Crystal; Case; Method; Distance from Fe to O (the 4 nearest O) [Å]; Distance from Fe to O (the 5th to 6th nearest O) [Å]; Distance from Fe to Al (the 2 nearest Al) [Å]
alpha-alumina; interstitial Fe (Fe_i), q = +1, 3 unpaired spins; GGA-PBEsol; 2.06; 2.08; 2.19